First-principles data

Crystal	System	Theory	Remark	n-type Schottky barrier for P away from the electrode relative to P toward it [eV]
a shorted capacitor of wurtzite Al0.67Sc0.33N (0001) between Mo(110) electrodes	8 cation planes thick, ordered alloy with zigzag chains of the rarer cation, bcc Mo strained to fit the film, abrupt single-domain model, with Sc in place of all the outermost cations at its top interface, at the bottom electrode	TASK on r²SCAN+rVV10 geometries	the same calculation in r2SCAN+rVV10 missed its lab check; carriers spilled into the film in r2SCAN+rVV10, so barriers and fields reflect a pinned band edge, not the interface; includes any change in the interface's bonding	-0.61